Simulation summary

With HSE06, we obtain for a Nb atom occupying a Ti lattice site (Nb_{Ti}) (site 3 of 4) in Ti-Zn-Ga compound Ti4ZnGa11 [P4mm, tetragonal] (12.5% Nb) a DOS near EF (about ±0.4 eV) of 0.233 states/eV per atom.
Calculations on a Bi atom occupying an As lattice site (Bi_{As}) (site 2 of 6) in In3Ga5P2As6 [Cm, monoclinic] (1 in 18) with r2SCAN yield an a of 7.106 Å, a b-axis lattice constant of 4.102 Å, a cell length c of 27.05 Å, a ⟨d⟩ from the doped site to its 4 NNs of 2.672 Å and a ΔV/V (per-atom volumes) of 1.475 %.
With PBEsol, we obtain for a neutral vacancy on the Ag sublattice (V_{Ag}) in Mg-La-Ag compound Mg2LaAg [F-43m, cubic] (64-atom cell) a DOS near EF (about ±0.4 eV) of 0.629 states/eV per atom.
With vdW-DF2, we obtain for the Ti-Al-Ga compound Ti8Al3Ga3 [C2/m, monoclinic] (remark: doubtful: it includes the strain energy of another functional's geometry) a mixing energy relative to Ti4Al3 and Ti4Ga3 in the P6/mmm structure of -9.361 meV/atom.